Computed values

Calculations on a (100)-oriented ScMgPt2Ga4 surface (Amm2) (terminated by half a plane of MgPt over Ga) with r2SCAN meta-GGA yield a work function of 4.2 eV.

With r2SCAN meta-GGA, we obtain for Ni migration by the interstitial mechanism in YF3 (Pnma) (orthorhombic, charge 0) a migration barrier (along [0 1 0]) of 0.77 eV and a upper bound on the migration barrier (in all three dimensions) of 1.15 eV.

Calculations on a (11-21)-oriented TiGe2 surface (P6_222) (terminated by TiGe2 over TiGe2 and TiGe2) with r2SCAN meta-GGA yield a tensile surface stress averaged over directions of 0.8 N/m.

Calculations on the (001) surface of SrSn4 (Cmcm) (ending in half a plane of Sn over Sn and SrSn) with r2SCAN meta-GGA yield an outer atoms move out from slab middle (Sn) of -0.54 Å.

With r²SCAN+rVV10 with HSE06 band edges, we obtain for Cl replacing O (ClO) in C10H6N2O4 (P-1) (2i site at (0.29, 0.43, 0.92)) a transition level above valence band (+1/0) of 0.66 eV, a transition level below conduction band (+1/0) of 2.18 eV, a transition level above valence band (0/-1) of 2.74 eV and a transition level below conduction band (0/-1) of 0.10 eV.

Calculations on Si on V's site in TaVO5 (P21/c) (site 4e at 0.15 0.74 0.56) with r²SCAN with HSE06 band edges (remark: further charges may be stable) yield a transition level above valence band (0/-1) of 0.94 eV and a transition level below conduction band (0/-1) of 2.67 eV.

Calculations on Li replacing Zn (LiZn) in Mg2ZnO3 (Cmc2_1) (defect formation energy minimized over growth conditions) with r²SCAN with HSE06 band edges (remark: further charges may be stable) yield a formation energy with Fermi level in mid gap of 0.90 eV.

Calculations on a vacant Sb site (VSb) in Ba3Sr3Sb2N2 (P6_3/mmc) (Wyckoff site 2a, (x, y, z) = (0, 0, 0), atomic chemical potentials minimizing the defect formation energy) with r²SCAN+rVV10 with HSE06 band edges (remark: further charges may be stable) yield a formation energy with Fermi level in mid gap of 0.18 eV.

Calculations on Li vacancy in LiMg4Os2H13 (P63/mmc) with r²SCAN with HSE06 band edges (remark: further charges may be stable) yield a transition level above valence band (+1/-1) of 1.96 eV and a transition level below conduction band (+1/-1) of 2.63 eV.

With r2SCAN meta-GGA, we obtain for a (11-1)-oriented TmTaO4 surface (P2/c) (terminated by O over 2 O) an outer atoms move out from slab middle (O) of 0.11 Å.

With HSE06 hybrid DFT, we obtain for a Si–O defect pair (Si_{La}–O_{i}) in hexagonal La2O3 (P-3m1) a net spin moment (charge +2) of 1 μB, a net spin moment (charge +1) of 0 μB and a net spin moment (charge -1) of 0 μB.

With r2SCAN meta-GGA, we obtain for a (001)-oriented Ti5TaC5 surface (C2/m) (terminated by TiC over C) a work function of 3.8 eV.

With r²SCAN+rVV10, we obtain for Pd5SbSe2 (I4/mmm) a calculated layer band gap of 0.00 eV.

Calculations on a (001)-oriented Ba2P2TeO9 surface (P-1) (terminated by Te over O, from the bulk band edges) with HSE06 hybrid DFT yield an ionization energy of 6.9 eV.

With r²SCAN with HSE06 band edges, we obtain for an O interstitial (O_{i}) in AgTaO3 (R-3c) a transition level above valence band (0/-1) of 1.53 eV, a transition level below conduction band (0/-1) of 1.85 eV, a transition level above valence band (-1/-2) of 1.62 eV and a transition level below conduction band (-1/-2) of 1.75 eV.

With HSE06 hybrid DFT, we obtain for a (100)-oriented Ca2GeB2O7 surface (P-42_1m) (terminated by O over Ca, from the bulk band edges) an electron affinity of 0.9 eV.